Computed values

Crystal & Space group & Method & Result \\
\hline
CoMnSn4 & I4/m & DFT (r2SCAN) & magnetic polarization J 0.097 T; spin polarization at EF 74 % \\
CrMgO6Te & P-31c & DFT (r2SCAN) & magnetic polarization J 0.25 T; spin polarization at EF 100 % \\
Cl8KRbV2 & R-3 & r2SCAN+U+rVV10 & magnetic polarization J 0.13 T \\
Co2Pd & I4/mmm & DFT (r2SCAN) & magnetic polarization J 1.33 T; spin polarization at EF -66 % \\
CuRh2Sb & Fm-3m & DFT (r2SCAN) & magnetic polarization J 0.042 T; spin polarization at EF 28 % \\
NaTl2TiI6 & P1 & r2SCAN+U+rVV10 & magnetic polarization J 0.030 T \\
EuO7P2Rb2 & C2/c & DFT (r2SCAN) & magnetic polarization J 0.42 T \\
Br6In2NaU & R3 & r2SCAN+U & magnetic polarization J 0.096 T \\
AgRhIO6 & P-31c & DFT (r2SCAN) & magnetic polarization J 0.10 T; spin polarization at EF -66 % \\
Li4Ni3Mn3Te2O16 & Cm & r2SCAN+U & magnetic polarization J 0.20 T \\
In3RhTi12 & P4/mmm & DFT (r2SCAN) & magnetic polarization J 0.58 T; spin polarization at EF 33 % \\
Eu3O14Sb3Zn2 & R-3m & DFT (r2SCAN) & magnetic polarization J 0.76 T \\